AlN5Sc2Y2 in R3m, No. 160 was studied in r2SCAN meta-GGA (remark: without LO-TO splitting), where its highest optical phonon frequency at Γ equals 666 cm⁻¹. Within SevenNet-l3i5 (machine-learned potential), AgAlNi2O4 in I-42m, No. 121 (+2.4% biaxial strain in (110), no Poisson relaxation) (remark: doubtful: the cells may differ in a second way, such as a distortion that only some of them made, so their differences needn't come from the stated change; without LO-TO splitting) is found to have a highest optical phonon frequency at Γ of 633 cm⁻¹. AsSc2Sn in R-3m, No. 166 was studied in HSE06 hybrid DFT (remark: without LO-TO splitting), where its highest optical phonon frequency at Γ equals 274 cm⁻¹. GeLi2SiSr2 in P4mm, No. 99 was studied in HSE06 hybrid DFT (remark: without LO-TO splitting), where its highest optical phonon frequency at Γ equals 366 cm⁻¹. Within optB88-vdW, Sc2Ga3N5 in Imm2 (remark: doubtful) is found to have an electron effective mass of 0.81 mₑ. CaMg3O2S2 in C2, No. 5 was studied in DSH, where its calculated energy band gap equals 4.60 eV. HfSe6Te2Zr3 in P3m1, No. 156 (+1.5% (0001) biaxial strain) was studied in HSE06+D3(BJ), where its density of electronic states g(E) within roughly 0.4 eV on either side of the Fermi level equals 0.131 states/eV per atom, its energy relative to the unstrained structure equals 4.053 meV atom⁻¹ and its average of the two in-plane principal stresses (tension taken as positive) equals 1.746 GPa. Within HSE06 hybrid DFT, HfTi2N2 in Immm (at 2.5 GPa) is found to have a lowest optical phonon frequency at Γ (imaginary shown as negative) of 159.3 cm⁻¹.